## phenakite-type lithium tetrafluoroberyllate
r2SCAN+rVV10 results
calculated minimum vertical gap between the valence and conduction bands: 8.50 eV

## Na2ZnSiS4 in I-4, no. 82
r²SCAN results
calculated bandgap energy: 3.89 eV

## ordered Sr0.5Ca0.5Au in Fm-3m, no. 225
GGA-PBEsol results
volume per atom: 24.7 Å³ per atom

## Tl3TaS4 in I-43m, no. 217
r²SCAN results
ΔEf: -0.82 eV atom⁻¹

## CsCl-type rubidium hydride
a fit to the RPA's screening (on r2SCAN's bands) results
inverse screening length: 1.19 Å⁻¹

## PbLaBS4 in P21, no. 4
r²SCAN results
magnetic moment per atom: 0.00 μB/atom

## CuAlGe2As4 in I-4
HSE06 results
calculated bandgap energy: 0.93 eV

## CsLa2Te3 in R3m, no. 160
r²SCAN results
ΔEf: -1.77 eV atom⁻¹